First-principles data

trigonal Sc3HfGa2C2 (space group P3m1, trigonal)
functional: LDA
density of states within about 0.2 eV of the Fermi energy: 0.551 states/eV per atom

Ba3Hf2O7 (space group I4/mmm)
functional: r2SCAN+D3(BJ)-ATM
ε_s: 29